PBEsol run on GaB3N2P2, 2D sheet, +1% in-plane uniaxial strain perpendicular to the shortest lattice vector finished: ionization potential (IP) = 5.12 eV
EV93 run on YI3, sheet finished: ionization potential (IP) = 5.47 eV
HSE06@PBE run on Sb2S3, 2D sheet, -0.8% uniaxial strain along the shortest lattice vector finished: ionization potential (IP) = 5.85 eV
r2SCAN run on Hg6TeS3Se2, 2D sheet, +0.8% equibiaxial in-plane strain (remark: doubtful) finished: ionization potential (IP) = 5.49 eV
WC run on W2S3Te, 2D sheet (remark: doubtful) finished: ionization potential (IP) = 5.84 eV
PBEsol run on ScSb3Se4Te2, sheet, +1% uniaxial strain in its plane, at right angles to a shortest lattice vector (remark: doubtful) finished: ionization potential (IP) = 5.59 eV
PBEsol+D3 run on SnGeSe4, 2D sheet finished: ionization potential (IP) = 5.70 eV
r2SCAN+rVV10 run on TiCl3, sheet finished: ionization potential (IP) = 5.70 eV
HSE06 run on GeBiSbSe4, 2D sheet (remark: doubtful) finished: ionization potential (IP) = 6.04 eV
SCAN run on SnGeS3, sheet, +1% biaxial strain in its plane finished: ionization potential (IP) = 6.05 eV
HSE12 run on NbSe2Cl2, 2D sheet, in-plane uniaxial ε = +2%, ⊥ shortest lattice translation, other dimensions kept constant finished: ionization potential (IP) = 6.10 eV
PBEsol run on CrWO6, 2D sheet, fixed WMoO6 cell (remark: doubtful) finished: ionization potential (IP) = 8.93 eV